Calculations on B1 zinc sulfide with PBE+SOC (remark: doubtful) yield an electronic density of states near the Fermi level (within about 0.2 eV) of 0.114 states/eV per atom.
With DFT-PBE, we obtain for trigonal CoNi7Si4 (space group P-3m1, No. 164) (at p = 5 GPa) an electronic density of states near the Fermi level (within about 0.4 eV) of 0.561 states/eV per atom.
With DFT-r2SCAN, we obtain for tetragonal CaFe2S4 (space group I41/amd, No. 141) (at p = 9 GPa) (remark: doubtful: the average over energy may be far from the value at the Fermi level itself, and can even change the other way) an electronic density of states near the Fermi level (within about 0.4 eV) of 0.219 states/eV per atom.
Calculations on CaPbSn2O6 (space group P4/mmm) (at 10 GPa) with DFT-PBE yield a theoretical band gap of 2.10 eV.